Calculated properties

| formula | space group | case | functional | remark | result |
|---|---|---|---|---|---|
| ZrTiMo2Ge2 | Pmn21 | - | WC | doubtful: it includes the strain energy of another functional's geometry | energy of mixing ΔE_mix (reference states: ZrMoGe and TiMoGe, both in space group Pnma) 11.88 meV per atom |
| HfZrO4 | I41md | neutral Cu interstitial, 24-atom cell | GGA-PBEsol | - | theoretical width of the largest electronic gap close to EF 2.381 eV; theoretical E_gap (HOMO-LUMO) 0.000 eV |
| rhombohedral CeRbSe₂ | R3̄m | - | MS1 | - | maximum local spin moment 0.952 μB |
| orthorhombic ordered W₀.₇₅Mo₀.₂₅C | Imm2 | (100) surface, 5.8 Å film | WC | - | mean density of states in a window of roughly ±0.2 eV centred on EF 0.572 states/eV per atom |